| formula | symmetry | functional | remark | magnetic moment [μB/atom] |
|---|---|---|---|---|
| Cu4SeS3 | P4mm | r²SCAN+rVV10 | - | 0.00 |
| Tb3BiO7 | #63 | DFT-HSE06 | 4f moments left out | 0.00 |
| bismuth tetroxide | #33 | r²SCAN+rVV10 | - | 0.00 |
| Ba3Y2O6 | #167 | DFT-r2SCAN | - | 0.00 |
| KNaTiGeO5 | #67 | DFT-r2SCAN | - | 0.00 |
| MnSnSb2 | I-42d | HSE06+D3 | - | 0.00 |
| YInAs | #129 | DFT-r2SCAN | - | 0.00 |
| MnNi2Pt3 | Cmmm | DFT-r2SCAN | - | 1.11 |
| Cd2ZnBeTe4 | #82 | DFT-PBEsol | - | 0.00 |
| tin | #65 | r²SCAN+rVV10 | - | 0.00 |
| SrPb5Be24Hf6O42 | #157 | DFT-r2SCAN | - | 0.00 |
| Th2TiN3 | #71 | DFT-r2SCAN | - | 0.00 |
| LaBiSe3 | P21/m | r²SCAN+D4 | - | 0.00 |
| NiZr2Te4 | #2 | DFT-r2SCAN | - | 0.00 |
| Ti2Mo2MnAlSi2 | #87 | DFT-r2SCAN | - | 0.00 |
| Ir4ZnAl3 | #47 | DFT-r2SCAN | - | 0.00 |
| TiTa3Si2 | #11 | DFT-r2SCAN | - | 0.00 |
| Zr12Au4C9Bi6 | #1 | DFT-r2SCAN | - | 0.00 |
| InZr3N2 | #194 | DFT-r2SCAN | - | 0.00 |
| CoNiGa2 | #225 | DFT-r2SCAN | - | 0.34 |
| Sr2PbO4 | Pbam | DFT-PBEsol | - | 0.00 |
| hcp iridium | - | DFT-r2SCAN | - | 0.00 |
| BaH2S4 | #4 | rev-vdW-DF2 | - | 0.00 |
| NaSrPaZrO6 | #4 | DFT-r2SCAN | - | 0.00 |
| Li2MgGa4Te8 | #1 | DFT-r2SCAN | - | 0.00 |
| Rb2Ba4Nb11O22 | #139 | DFT-r2SCAN | - | 0.00 |
| BaLa2O4 | #166 | r²SCAN+rVV10 | - | 0.00 |
| Pd2AgHg | #38 | DFT-r2SCAN | - | 0.00 |
| Mg8NiRh12CuAs12 | #221 | DFT-r2SCAN | - | 0.00 |
| CsSc2AsSe2 | P63/mmc | r²SCAN+rVV10 | - | 0.00 |
| Zr7Se12S2 | P-3 | r²SCAN+rVV10 | - | 0.00 |
| K8Ta7MoO23N | #99 | r²SCANh | - | 0.00 |